DFT results

Task: estimate the r2SCAN+rVV10 result for a free-standing slab model of the anatase (I41/amd) TiO₂ (112) surface containing 6 cation layers (both surfaces substituted, each with 1 × (3 O → 2 N) per 29 Å²) (remark: not checked against measurements; these methods wrongly put other TiO2 phases below rutile).
Answer: energy relative to the bulk rutile (P42/mnm) phase and free NH3 and H2O at 0 K 1199.6 meV per cation and bulk energy difference ΔE (parent crystal minus P42/mnm rutile) -4.3 meV per cation